Computed values

With DFT-PBEsol, we obtain for Lu2La2Te2SeS (P2/m, no. 10) a formation energy per atom of -1.6 eV atom⁻¹.
Calculations on CoAuNa2O4 (Amm2, no. 38) with DFT-PBEsol (remark: not the ground state) yield a formation energy per atom of -1.0 eV atom⁻¹.